Simulation summary

MnSiO3 (space group P21/c)
functional: r²SCAN+U
shortest Si–O bond length: 1.60 Å
shortest Mn–O bond length: 2.05 Å

IrMo3(111) surface (space group Pm-3n, no. 223), terminated by half a layer of Ir, with 3 Mo beneath
functional: r2SCAN
mean in-plane tensile surface stress: 1.3 N/m

GaN, Mg_Ga–V_Ga complex
functional: HSE06
remark: Mg_Ga–v_Ga can rearrange into a lower defect; another spin is within 0.1 eV
total spin moment for q = -1: 3 μB

SnAlCuSe4 (space group I-4, no. 82), Sn_Cu defect
functional: HSE06
remark: further charges may be stable
(+3/+2) defect level above the top of the valence band: 0.24 eV
(+3/+2) defect level below the bottom of the conduction band: 1.34 eV
(+2/+1) defect level above the top of the valence band: 0.36 eV
(+2/+1) defect level below the bottom of the conduction band: 1.22 eV
(+1/0) defect level above the top of the valence band: 1.56 eV
(+1/0) defect level below the bottom of the conduction band: 0.02 eV

Cu2O (space group Cmcm, no. 63), V_O^0 defect, O-rich
functional: r2SCAN
formation enthalpy: 2.37 eV

double perovskite Ba2MgWO6 (space group Fm-3m), O vacancy
functional: r²SCAN with HSE06 band edges
remark: further charges may be stable
0–0 transition energy for hole capture starting from charge state +1: 3.18 eV
structural relaxation energy after a defect of charge +1 captures a hole: 0.96 eV
⟨ħω⟩ (h⁺ capture, initial q = +1): 58 meV
lower limit of the Huang-Rhys parameter for hole capture at q = +1: 16.6
classical activation energy for non-radiative capture of a hole by the defect with charge +1: 1.30 eV
luminescence peak if a centre of charge +1 captures a hole radiatively: 2.23 eV

U2O2Te(101) surface (space group I4/mmm, no. 139), terminated by half a layer of Te, with O beneath
functional: r2SCAN
sphere-integrated magnetic moment of the topmost uranium atoms: 2.21 μB

K2AgAs3Se6 (space group P21/c), Se vacancy, site 4e at 0.09 0.22 0.06
functional: DD-RSH-CAM
remark: further charges may be stable
(+2/+1) defect level above the top of the valence band: 0.30 eV
(+2/+1) defect level below the bottom of the conduction band: 2.26 eV
(+1/0) defect level above the top of the valence band: 1.17 eV
(+1/0) defect level below the bottom of the conduction band: 1.40 eV

AlN, Zr_Al–N_i complex
functional: r2SCAN
metastable (0/-1) defect level above the top of the valence band: 4.62 eV
metastable (-1/-2) defect level above the top of the valence band: 2.87 eV

Zr2Fe3Ge (space group P63/mmc), (0001) surface, ending in Ge over Zr
functional: r2SCAN
work function φ: 4.36 eV

Zn2SiO4 (space group I-42d, no. 122), Zn_i defect
functional: r²SCAN with HSE06 band edges
remark: further charges may be stable
(+2/+1) defect level above the top of the valence band: 3.85 eV
(+2/+1) defect level below the bottom of the conduction band: 0.89 eV
(+1/0) defect level above the top of the valence band: 4.09 eV
(+1/0) defect level below the bottom of the conduction band: 0.65 eV

InBa2O3F (space group P4/nmm, no. 129), S_F defect
functional: r²SCAN with HSE06 band edges
remark: further charges may be stable
spectral width of the emission at room temperature (e⁻ capture, initial q = 0): 0.57 eV

RhPS(001) surface (space group Pca21, no. 29), S-terminated, with Rh beneath, from the bulk band edges
functional: HSE06
ionization potential: 5.83 eV

Ti3O(10-10) surface (space group P312, no. 149), Ti6O-terminated, with Ti6O3 beneath
functional: r2SCAN
work function φ: 3.15 eV

Cd2TeSe (space group P-4m2, no. 115), F_Se defect
functional: r²SCAN+rVV10 with HSE06 band edges
(+1/-1) defect level above the top of the valence band: 1.23 eV
(+1/-1) defect level below the bottom of the conduction band: 0.12 eV

Ni3CaBa (space group P3m1, no. 156)
functional: r²SCAN+rVV10
exfoliation energy normalised by in-plane area: 50.2 meV/Å^2
energy of exfoliation: 143 meV atom⁻¹
monolayer DOS at E_F: 0.79 per eV per atom
electrostatic potential step across the monolayer: 0.35 eV
single-layer total magnetization: 1.12 μB per formula unit

PtTa2Se4S2 (space group C2/m, no. 12)
functional: r²SCAN+rVV10
single-layer thickness (outermost atoms, center to center): 3.87 Å
basal spacing of the crystal: 6.18 Å
d_min (interlayer, atom to atom): 3.51 Å

TiBaO3 (space group C2221, no. 20), V_Ba defect, site 8c at 0.01 0.33 0.1
functional: HSE06
(+3/+2) defect level above the top of the valence band: 1.08 eV
(+3/+2) defect level below the bottom of the conduction band: 2.52 eV
(+2/-2) defect level above the top of the valence band: 1.19 eV
(+2/-2) defect level below the bottom of the conduction band: 2.42 eV

inverse perovskite AuK3O(110) surface, terminated by half a layer of K, with KAuO beneath
functional: r²SCAN+rVV10
remark: The ionisation energy lies outside the usual range, so it may be wrong
Δz of surface K (positive away from the slab center): -0.49 Å

Ba3Pt4In4 (space group Immm), (001) surface, ending in Ba over 2 In
functional: r2SCAN
work function φ: 2.39 eV

NaNpO2(CO3) (space group Pmn21), (110) surface, ending in O over half a plane of Np2O4, C, O and O
functional: r2SCAN
Δz of surface O (positive away from the slab center): -0.02 Å

K2TeOF4(001) surface (space group Cmcm, no. 63), terminated by 2 F, with K2TeO beneath
functional: r2SCAN
E_SS − E_V (filled surface states): 0.38 eV
mean in-plane tensile surface stress: -0.1 N/m

SnZnCu2SeS3 (space group P1, no. 1), N_Se defect, in the growth that favours it most
functional: r²SCAN with HSE06 band edges
remark: further charges may be stable
formation energy for E_F in the middle of the band gap: 2.73 eV

MoSeS (space group P-6m2, no. 187), F_Se defect, in the growth that favours it most
functional: r²SCAN+rVV10 with HSE06 band edges
remark: further charges may be stable
formation energy for E_F in the middle of the band gap: 0.90 eV

Sc(TeO3)F (space group Pnna), Sb on Te's site, in the growth that favours it most
functional: r²SCAN with HSE06 band edges
formation energy for E_F in the middle of the band gap: 0.79 eV

TmNiGe2 (space group Cmcm), (010) surface, ending in Ge over Tm
functional: r2SCAN
Δz of surface Ge (positive away from the slab center): -0.06 Å

diamond cubic Si (space group Fd-3m), Au on Si's site next to P on Si's site
functional: HSE06
E_b (Fermi level at the valence band maximum, > 0 is attractive): 0.36 eV
E_b (Fermi level in the middle of the gap, > 0 is attractive): 0.83 eV
E_b (Fermi level at the conduction band minimum, > 0 is attractive): 1.27 eV
E_b (neutral pair from neutral constituents, > 0 is attractive): 1.41 eV

SrB2O4 (space group Pbcn), (102) surface, ending in half a plane of O over half a plane of B2O2, half a plane of SrO2, half a plane of B2O2, half a plane of O and Sr
functional: r2SCAN
surface energy per unit area: 0.54 J/m2

scheelite-type VScO4 (space group I41/a, no. 88), Fe_Sc defect, in the growth that favours it most
functional: r²SCAN with HSE06 band edges
remark: further charges may be stable
E_f(q = +3, E_F = E_VBM): -0.05 eV
E_f(q = +2, E_F = E_VBM): -0.15 eV
E_f(q = +1, E_F = E_VBM): 0.48 eV
E_f(q = 0, E_F = E_VBM): 0.98 eV
E_f(q = -1, E_F = E_VBM): 3.72 eV
E_f(q = -2, E_F = E_VBM): 7.85 eV

Ba2WO3F4 (space group Cc), La on Ba's site, site 4a at 0 0.12 0
functional: r²SCAN with HSE06 band edges
remark: further charges may be stable
0–0 transition energy for hole capture starting from charge state 0: 4.28 eV
structural relaxation energy after a defect of charge 0 captures a hole: 1.06 eV
⟨ħω⟩ (h⁺ capture, initial q = 0): 80 meV
lower limit of the Huang-Rhys parameter for hole capture at q = 0: 13.1
classical activation energy for non-radiative capture of a hole by the defect with charge 0: 2.45 eV
luminescence peak if a centre of charge 0 captures a hole radiatively: 3.22 eV

YGe (space group Pnma), (001) surface, ending in Y over Ge
functional: r2SCAN
surface energy per unit area: 1.07 J/m2

wolframite-type GaTaO4 (space group P2/c), (011) surface, ending in O over Ga
functional: r2SCAN
Δz of surface O (positive away from the slab center): -0.04 Å